[r²SCAN+rVV10] IrNb9S20 (P-1): 11 component of the elastic stiffness tensor in Voigt notation = 143 GPa, 12 component of the elastic stiffness tensor in Voigt notation = 13.9 GPa, 13 component of the elastic stiffness tensor in Voigt notation = 25.5 GPa, 22 component of the elastic stiffness tensor in Voigt notation = 74.9 GPa, 23 component of the elastic stiffness tensor in Voigt notation = 42.4 GPa, 33 component of the elastic stiffness tensor in Voigt notation = 66.7 GPa
[r²SCAN] CaY4S6 (Cmcm): unscreened plasma energy of the conduction electrons = 2.88 eV, minimum Drude plasma frequency over polarization directions = 0.62 eV, lowest plasmon frequency = 1.75 eV, width of the transparency window above the plasmon = 1.37 eV, plasmonic quality factor −ε1/ε2 at 633 nm = 0.14, opaque-surface solar absorptance α_sol = 61 %
[r²SCAN] rhombohedral O8 Rh3 Zn3 (R-3m): ωp = 0.58 eV, vF,rms = 0.95 ×10⁵ m/s, λ × ρ0 = 148 ×10⁻¹⁶ Ω m², ωp,min = 0.14 eV, ωp,max = 0.70 eV, resistivity scaling figure of merit ρλ for the best axis = 101 ×10⁻¹⁶ Ω m²
[r²SCAN] orthorhombic B2 Mo1 Nb1 (Pmc2_1): niobium 4d density of states at the Fermi energy per eV per niobium atom = 0.65, molybdenum 4d density of states at the Fermi energy per eV per molybdenum atom = 0.81, boron 2p density of states at the Fermi energy per eV per boron atom = 0.11
[r²SCAN] Sn3(PO4)F3 (R3): bulk modulus = 18 GPa
[r²SCAN] tetragonal Ge4 La2 Pt1 Zn3 (P-4m2): g(EF) = 0.31 per eV per atom
[r²SCAN+rVV10] monoclinic Br2 Cs2 Hf1 I4 (C2/m): formation energy from the elements = -1.59 eV per atom
[r²SCAN] orthorhombic Cu1 Na1 O3 Sn1 (Pnma): atomic volume = 13.6 Å³ per atom